Computed values

compound, symmetry, method, energy of formation [eV/atom]
RhRuLa₂B₂N₂, P-4m2, r²SCAN, -1.1
Rh₄CaAs₃, P4/mmm, r²SCAN, -0.7